{"compound": "W", "space_group": "#229", "method": "EAM (force field)", "bulk modulus K [GPa]": 308, "experiment": "bulk modulus = 312 GPa"}
{"compound": "ordered Na0.8Li0.2F", "space_group": "#139", "method": "GGA-PBE", "bulk modulus K [GPa]": 47}